DFT results

reaction Ru(CH2CHCHCH2)(PhEt)(g) + 12 NH3(g) → Ru(s) + 12 HCN(g) + 20 H2(g), PhEt: ethylbenzene / optB88-vdW//rev-vdW-DF2 (remark: this method missed its lab check, putting depositions too far uphill) / electronic reaction energy: 24.14 eV / reaction free energy with each gas at 1 bar (200 °C): 7.34 eV / reaction free energy with each gas at 1 bar (300 °C): 4.80 eV / reaction free energy with each gas at 1 bar (400 °C): 2.21 eV
reaction MoO2Cl2(g) + 1/2 chd(g) → Mo(s) + 1/3 C6H6(g) + CO2(g) + 2 HCl(g), chd: 1,3-cyclohexadiene / r2SCAN+rVV10//rev-vdW-DF2 (remark: this method missed its lab check, putting depositions too far uphill) / electronic reaction energy: 1.37 eV / reaction free energy with each gas at 1 bar (200 °C): 0.13 eV / reaction free energy with each gas at 1 bar (300 °C): -0.10 eV / reaction free energy with each gas at 1 bar (400 °C): -0.32 eV
reaction Rh(C2H4)2Cp(g) + 9 NH3(g) → Rh(s) + 9 HCN(g) + 31/2 H2(g) / r2SCAN+rVV10//rev-vdW-DF2 (remark: this method missed its lab check, putting depositions too far uphill) / electronic reaction energy: 20.75 eV / reaction free energy with each gas at 1 bar (200 °C): 8.11 eV / reaction free energy with each gas at 1 bar (300 °C): 6.21 eV / reaction free energy with each gas at 1 bar (400 °C): 4.26 eV